First-principles data

| crystal | system | functional | remark | result |
|---|---|---|---|---|
| reaction Rh(C5H5)(cod) + PH3 → Rh(PH2)(cod) + C5H6 in the gas phase | cod: 1,5-cyclooctadiene | r²SCAN-D4//ωB97X-D3(BJ) | the same calculation in ωB97M-V missed its lab check on transition metals' reaction enthalpies | ΔH of reaction at 298 K 140.1 kJ mol⁻¹ |
| bare Pnma-NiSi(010) (shortest cell edge along b) | surface Si atom (bonded to 4 Ni and Si, and to Cl of the adsorbate; level with the adsorbate-free surface's top heavy atom) beside intact adsorbed GaCl3, coverage 0.89 × 10¹⁴ cm⁻² | RPBE ΔSCF on r²SCAN+rVV10 geometries | its lab check passed, but had no case like this; the thin slab distorts; the surface is metastable, as it has a lower form; partly dissociated, with a bond stretched by over 18%; at best metastable, as a reacted form is lower | BE(Si 2p3/2) relative to the Fermi edge with single-line experimental calibration 100.00 eV; binding energy offset of the silicon 2p3/2 photoemission peak from the substrate's own peak 0.33 eV |
| SiO2/Si0.75Ge0.25(001) strained to Si | Si atom (bonded to 3 Si at 2.35 to 2.43 Å; 2.0 Å from the defect's centre; 6.6 Å into the Si0.75Ge0.25 from the interface) at a Ge vacancy (charge -1; spin moment 1 μB; 7.7 Å into the Si0.75Ge0.25 from the interface) in a stack | PBEsol ΔSCF on HSE06 geometries | atoms' shifts narrowly missed their lab check; one small model of the interface; the alloy is an ordered stand-in; the frozen core made Si's shifts 12% too large in test molecules | Si 2p initial-state shift referenced to the same atom without the defect -0.27 eV; Si 2p ΔBE, final-state part (with defect minus without, same atom) -0.27 eV |
| otherwise bare GaN(10-10) | reaction H2O(g) + CH3* → OH* + CH4(g) (exchange with a surface group; the molecule's H atom bonds to the surface group's C atom, and the rest of the molecule stays on the surface) at a surface Ga atom, next to an H-covered N atom, in-plane cell area 1.32 nm² | r²SCAN+rVV10 | not checked against measurements | ΔE_rxn from the separated reactants to the separated products -0.85 eV |
| bare wurtzite ZnO(10-10) | surface O atom (bonded to 3 Zn, and to Ge of the adsorbate; level with the adsorbate-free surface's top heavy atom) beside reacted GeH4 (split into GeH3 (on O) and H (on Zn)), coverage 0.75 per nm² | r²SCAN+rVV10 | other products may be lower | shortest O–Zn bond length 2.01 Å; maximum O–Zn bond length 2.20 Å; O–Ge bond length to the adsorbate 1.80 Å |
| (La, Sc) co-doped Ruddlesden-Popper Sr4Ti3O10 (1 La on Sr sites and 1 Sc on Ti sites per 2 formula units) | most stable ordering found, fully relaxed to zero stress, space group P1, a ≤ b in the undistorted Ruddlesden-Popper cell | DFT (PBEsol) | not checked against measurements; the Ruddlesden-Popper cell can't hold tilts that may lower it; includes local shifts around the defects | polar displacement parallel to a averaged over titanium sites 0.006 Å; mean polar displacement Δ_Ti along b 0.016 Å; average polar shift of Ti in the c direction 0.029 Å |
| bare Ni(111) | ordered monolayer of the phosphonic acid C8H19O3P (R-PO(OH)2 → RPO3* + H2, R = octyl), 3.21 molecules per nm², 1 per cell | rev-vdW-DF2 | - | number of gauche dihedrals in the tail chains 0 per cell; average number of bonds formed with the substrate 4 per molecule; bond length ⟨r(O_mol–Ni_surf)⟩ 1.98 Å |
| amorphous ternary oxide containing gallium and zinc in a mole ratio of 2 to 1 | O atom (bonded to 1 Ga and 3 Zn; 3.27 Å from the defect) at interstitial H (charge +1; as a hydroxyl; nearest metals Ga at 2.4 Å, Zn at 2.4 Å, Ga at 2.6 Å, Ga at 3.1 Å and Ga at 3.3 Å) | r2SCAN meta-GGA | such values missed their lab check; a learned potential made the glass | ¹⁷O quadrupolar coupling constant C_Q -3.45 MHz; EFG asymmetry parameter η 0.34 |
| amorphous InGaZnO4 with no adsorbates | band of the Al-C stretch of CH3 bonded to Al (mixed with the motion of the slab's own bonds; one mode per cell) at the reacting site after the step AlMe2* → AlMe* + Me* (earlier: AlMe3 monomer dissociates at its bond to Me), A_cell = 1.2 nm² | rev-vdW-DF2 | one small patch, and a learned potential made the glass; the product may have lower forms | average length of the stretching bonds 1.948 Å |
| Br at the coincidence interface of Cu(111) with N-terminated TiN(111) | substituting on the most open Cu site, one solute atom per 0.66 nm², matched at 4:3 surface cells, rotated by 30°, TiN strained by -2.4% and -2.4% | r2SCAN meta-GGA | not checked against measurements; an idealized interface, with no sites tried inside the TiN | E_seg relative to a substitutional site in bulk Cu (negative if bound) 0.33 eV |
| amorphous ternary oxide containing indium and gallium in a mole ratio of 1 to 5 | O atom (bonded to 1 In and 2 Ga; 2.44 Å from the defect) at interstitial H (charge +1; as a hydroxyl; nearest metals Ga at 2.4 Å, Ga at 2.6 Å, Ga at 2.9 Å, Ga at 2.9 Å and In at 3.1 Å) | HSE06 on r²SCAN geometries | such values missed their lab check; a learned potential made the glass; includes a lasting rearrangement of the glass | ¹⁷O quadrupolar coupling constant C_Q 4.76 MHz |
| polar o-phase ZrO2 (Pca2_1) doped with Mg on 3.12% of cation sites, with 1.56% of the O sites vacant for charge compensation and a further 1.56% vacant uncompensated | no applied stress, Zr31MgO62 quasirandom supercell (one configuration), homogeneous reversal via polar-spacer layer interchange | DFT-LDA | the same calculation in r2SCAN+rVV10 missed its lab check; real films switch at far lower fields | intrinsic coercive field for forward switching, from the steepest slope of the energy path 8.5 MV/cm; homogeneous-switching coercive field from the path's steepest slope, backward 7.1 MV/cm |
| SiH4 on the Si-terminated TiSi2(111) slab (Strukturbericht C54, initial I adatom density 6.6 per nm²) | lateral cell area: 1.36 nm² | rev-vdW-DF2 | this method missed its lab check on clean surfaces; the surface itself rearranges; an adsorbed state may be short-lived; a pose with a barely broken bond is lower | weakening of adsorption relative to the clean surface (positive if weaker) 0.00 eV |
| amorphous In-Ga-Zn oxide (In:Ga:Zn = 10:1:1) | In atom (bonded to 6 O; 2.72 Å from the defect) at interstitial H (charge -1; as a hydroxyl; nearest metals In at 2.4 Å, In at 2.7 Å, In at 2.8 Å, Ga at 2.9 Å and In at 3.4 Å) | HSE06 on r²SCAN geometries | such values missed their lab check, which had only other elements; a learned potential made the glass; the structure isn't a minimum in HSE06; it may ionize in a larger cell; metals trap two of the electrons, and in HSE06 such forms are almost never as stable as charge +1; includes a lasting rearrangement of the glass | indium-115 quadrupolar coupling C_Q -241 MHz |
| an intermediate of the gas-phase ligand exchange MoI4 + Zn(C2H5)2 → Mo(C2H5)I3 + Zn(C2H5)I | triplet, with both the old and the new bonds, off the path | ωB97X-D3(BJ) | - | Mo-I bond length (bond that breaks during the reaction) 2.61 Å; Mo-I Mayer bond order (bond broken by the reaction) 1.08; Zn-C bond length (bond that breaks during the reaction) 2.13 Å; Zn-C Mayer bond order (bond broken by the reaction) 0.55; molybdenum–carbon distance for the bond that the reaction forms 2.39 Å; Mo-C MBO (bond formed on reaction) 0.52 |
| hydroxylated rutile SnO2(110), with 4.7 terminal OH and 4.7 bridging OH per nm² | O atom (in CH4InO; bonded to H and In; accepting 2 H bonds from O) of the adsorbed product of the step O-InMe2* + H2O → O-InMe(OH)* + CH4 (earlier: InMe3 binds at O-H and loses Me as CH4), coverage 0.78 per nm² | HSE06 ΔSCF on r²SCAN+rVV10 geometries | not checked against measurements; the product may have lower forms | O 1s XPS peak shift in binding energy, referenced to O with 2 bonded H neighbours in H2O vapour -2.57 eV |